Calculated properties

Be2BaP2 (P-3m1) was studied in PBEsol on HSE06 bands + SOC, where its orientation-averaged electron mobility at room temperature equals 118.8 cm²/(V s), its basal-plane electron mobility at room temperature equals 129.0 cm²/(V s), its electron mobility μ_e in the c direction at room temperature equals 98.28 cm²/(V s), its μ_h (300 K, directional average) equals 120.4 cm²/(V s), its basal-plane hole mobility at room temperature equals 140.0 cm²/(V s) and its μ_h (∥ c, 300 K) equals 81.24 cm²/(V s).
Within r2SCAN meta-GGA, Ga2SrH2 (P-3m1) is found to have a near-Fermi-level density of states (DOS, window half-width ≈ 0.2 eV) of 0.036 states/eV per atom.
Within DFT (PBEsol), GaNiP (F-43m) is found to have a ΔH_f of -0.36 eV/atom.
Within mTASK, HgBaNaSb (F-43m) is found to have a harmonic average of the effective mass of holes over crystal directions of 0.472 m0.